With r2SCAN+rVV10, we obtain for SnLa3O in Cmmm a product of resistivity and electron mean free path along the least favourable axis of 29.0 ×10⁻¹⁶ Ω m². With r2SCAN, we obtain for monoclinic rhenium dioxide in P2_1/c a product of resistivity and electron mean free path along the least favourable axis of 335 ×10⁻¹⁶ Ω m². With r2SCAN, we obtain for cobalt distannide in C2/m a product of resistivity and electron mean free path along the least favourable axis of 28.8 ×10⁻¹⁶ Ω m² and a current spin polarisation P of 74 %. Calculations on Pt4Ca2Ge3 in Cmce with r2SCAN yield a product of resistivity and electron mean free path along the least favourable axis of 16.9 ×10⁻¹⁶ Ω m². With r2SCAN, we obtain for Pt6Y5 in Cmmm a product of resistivity and electron mean free path along the least favourable axis of 27.7 ×10⁻¹⁶ Ω m². Calculations on YZn4 in I4/mmm with r2SCAN yield a product of resistivity and electron mean free path along the least favourable axis of 23.0 ×10⁻¹⁶ Ω m². With r2SCAN, we obtain for Co6Fe5Si in Immm a product of resistivity and electron mean free path along the least favourable axis of 16.9 ×10⁻¹⁶ Ω m² and a current spin polarisation P of 83 %. Calculations on CaCuZn in C2/m with r2SCAN yield a product of resistivity and electron mean free path along the least favourable axis of 18.2 ×10⁻¹⁶ Ω m².